Calculated properties

Calculations on a (10-10) film of Ti6CuTe2 (about 12 Å thick (on the ordered crystal's own axes), with V for the outermost Ti) with GGA-PBEsol yield a net magnetic moment of 0.3 μB/atom.
With GGA-PBEsol, we obtain for a copper-for-germanium substitution in ZnGeO₃ ilmenite (substituted fraction x = 1/8) a net spin moment of the cell of 1 μB and a largest spin moment on one atom of 0.453 μB.
With N12, we obtain for InTi₈ (space group I4/mmm, tetragonal) a density of states within about 0.2 eV of the Fermi level of 1.341 states/eV per atom.
Calculations on In₄Au₄Te₃Se₅ (space group P1, triclinic) with HSE06 hybrid DFT yield an energy of mixing from AuInTe2 and AuInSe2 in the I-42m structure of 2.177 meV/atom.
Calculations on the (110) surface of BaPdCuGa2 (space group P4/nmm) (8.7 Å film) with GGA-PBEsol yield a surface energy of 0.9 J/m2.
Calculations on a platinum-for-niobium substitution in WC-type NbN (substituted fraction x = 1/18) with r2SCAN meta-GGA yield a density of states within about 0.4 eV of the Fermi level of 0.129 states/eV per atom.
With HSE06 hybrid DFT, we obtain for TiCrP (space group P-62m) a formation energy of -0.8 eV/atom.
Calculations on Ru₂Cr (space group Pnma, orthorhombic) with MACE-MPA-0 (machine-learned potential) yield a formation energy of 0.1 eV/atom.
With r2SCAN meta-GGA, we obtain for Ca3Mg6Sb2PAs3 (space group P31m) a calculated band gap of 1.5 eV.
Calculations on a neutral Cu interstitial in K4RhO5 (space group I4) (30-atom cell) with HSE06 hybrid DFT yield a calculated gap between filled and empty levels of 0.809 eV, a net spin moment of the cell of 8 μB and a largest spin moment on one atom of 1.307 μB.
With PET-OMat-S (machine-learned potential), we obtain for In₄Ag₈Y₃Ce (space group Pm3̄m, cubic) a shear modulus (Hill average) of 22.30 GPa, a Young's modulus (Hill average) of 60.44 GPa, a highest zone-centre vibration of the computed cell of 157.5 cm⁻¹, an energy of mixing from CeAg2In and YAg2In in the Fm-3m structure of 2.705 meV/atom, a Poisson's ratio (Hill average) of 0.355 and a longitudinal speed of sound in a polycrystal of 3.469 km/s.
Calculations on WCoPb₂O₆ (space group C2/m, monoclinic) with r2SCAN+rVV10 (remark: not the ground state) yield a largest spin moment on one atom of 2.663 μB.
Calculations on the CuAu₅ (110) surface (space group P4/mmm, tetragonal) (6.1-Å-thick slab) with r2SCAN meta-GGA yield a surface energy of 1.2 J/m2.
Calculations on Bi substituting for Pb (site 4 of 7) in Pb7S3SeTe3 (space group Cm) (1 in 21) with r2SCAN+rVV10+SOC (remark: doubtful: it includes the strain energy of another functional's geometry) yield a substitution energy of 1.0 eV.
With HSE06 hybrid DFT, we obtain for the TiGeO₄ (100) surface (space group I4̄m2, tetragonal) (5.6-Å-thick slab) an ionization energy of 7.9 eV.
Calculations on Zn₂RuZr₃ (space group P3̄m1, trigonal) with DFT-LDA (remark: doubtful: it includes the strain energy of another functional's geometry) yield a formation energy of -0.3 eV/atom.
With GGA-PBEsol, we obtain for WNbCr2C3 (space group Cm) a density of states within about 0.4 eV of the Fermi level of 0.738 states/eV per atom, a spin polarisation near the Fermi level of 19.26 % and a largest spin moment on one atom of 0.710 μB.
Calculations on Li₂TeF₆ (space group P3̄1m, trigonal) with GGA-PBEsol (remark: without LO-TO splitting) yield a highest zone-center phonon frequency of 511 cm-1.
With HSE06 hybrid DFT, we obtain for CuLi₅O₄ (space group P1̄, triclinic) a calculated smallest direct gap of 2.840 eV.
With TASK, we obtain for an antimony-for-selenium substitution (next to 3 Pt) in PtSn₃S₆Se₂ (space group P3m1, trigonal) (substituted fraction x = 1/6) (remark: doubtful) a net spin moment of the cell of 0.125 μB and a largest spin moment on one atom of 0.018 μB.
Calculations on a neutral B vacancy in LiYB4H16 (space group P-42m) (44-atom cell) with DFT-LDA yield a net spin moment of the cell of 1 μB and a largest spin moment on one atom of 0.227 μB.
With r2SCAN+D3(BJ)-ATM, we obtain for a neutral missing germanium atom (8-fold site) in Zr₅Ge₄ (space group P6₃/mcm, hexagonal) (36-site supercell) a density of states within about 0.4 eV of the Fermi level of 0.497 states/eV per atom.
Calculations on the (100) surface of Ca2MoO5 (space group C2) (8.6 Å film) with HSEsol yield a calculated smallest direct gap of 4.332 eV.
With r2SCAN meta-GGA, we obtain for neutral antisite zinc on the platinum sublattice (site 3 of 4) in Sn₂ZnPt₉ (space group P4/mmm, tetragonal) (24 atoms per supercell, pure elements as reference) a formation energy of -0.1 eV.